Ca2O8W3 (No. 8) / r2SCAN+U / share of the heat-carrying phonons' scattering that is by four-phonon collisions at 300 K by the Boltzmann equation in r2SCAN+U: 2.6 %
CsNiO2 (No. 2), temperature: 300 / r2SCAN+U / share of the heat-carrying phonons' scattering that is by four-phonon collisions at 300 K by the Boltzmann equation in r2SCAN+U: 7.0 % / free path beyond which half of the heat is carried at 300 K by the Boltzmann equation in r2SCAN+U: 11.1 nm
MgNiO2 (R-3m), temperature: 300 / r2SCAN+U / share of the heat-carrying phonons' scattering that is by four-phonon collisions at 300 K by the Boltzmann equation in r2SCAN+U: 6.0 % / free path beyond which half of the heat is carried at 300 K by the Boltzmann equation in r2SCAN+U: 44.3 nm
NaO12Pb2V3Zn2 (No. 142), temperature: 300 / r2SCAN+U / share of the heat-carrying phonons' scattering that is by four-phonon collisions at 300 K by the Boltzmann equation in r2SCAN+U: 14.2 % / free path beyond which half of the heat is carried at 300 K by the Boltzmann equation in r2SCAN+U: 5.0 nm
Cu4NiO8Rh2Sn (No. 10), temperature: 300 / r2SCAN+U / share of the heat-carrying phonons' scattering that is by four-phonon collisions at 300 K by the Boltzmann equation in r2SCAN+U: 16.1 % / free path beyond which half of the heat is carried at 300 K by the Boltzmann equation in r2SCAN+U: 144.1 nm
Cu2O11Ta4 (No. 15) / r2SCAN+U / share of the heat-carrying phonons' scattering that is by four-phonon collisions at 300 K by the Boltzmann equation in r2SCAN+U: 25.0 %
CrF6Mo (No. 148), temperature: 300 / r2SCAN+U+rVV10 / share of the heat-carrying phonons' scattering that is by four-phonon collisions at 300 K by the Boltzmann equation in r2SCAN+U: 7.8 % / free path beyond which half of the heat is carried at 300 K by the Boltzmann equation in r2SCAN+U: 35.7 nm
Cl8MnTi3 (No. 164), temperature: 300 / r2SCAN+U+rVV10 / share of the heat-carrying phonons' scattering that is by four-phonon collisions at 300 K by the Boltzmann equation in r2SCAN+U: 11.0 % / free path beyond which half of the heat is carried at 300 K by the Boltzmann equation in r2SCAN+U: 23.1 nm
O6SrW2 (No. 60), temperature: 300 / r2SCAN+U / share of the heat-carrying phonons' scattering that is by four-phonon collisions at 300 K by the Boltzmann equation in r2SCAN+U: 4.7 % / free path beyond which half of the heat is carried at 300 K by the Boltzmann equation in r2SCAN+U: 31.0 nm
CuO2Pt (No. 53), temperature: 300 / r2SCAN+U / share of the heat-carrying phonons' scattering that is by four-phonon collisions at 300 K by the Boltzmann equation in r2SCAN+U: 13.8 % / free path beyond which half of the heat is carried at 300 K by the Boltzmann equation in r2SCAN+U: 204.9 nm
Cr2O10TiV2 (No. 11), temperature: 300 / r2SCAN+U / share of the heat-carrying phonons' scattering that is by four-phonon collisions at 300 K by the Boltzmann equation in r2SCAN+U: 3.5 % / free path beyond which half of the heat is carried at 300 K by the Boltzmann equation in r2SCAN+U: 71.1 nm
Cu6O5Rb4 (No. 190), temperature: 300 / r2SCAN+U / share of the heat-carrying phonons' scattering that is by four-phonon collisions at 300 K by the Boltzmann equation in r2SCAN+U: 26.0 % / free path beyond which half of the heat is carried at 300 K by the Boltzmann equation in r2SCAN+U: 2.1 nm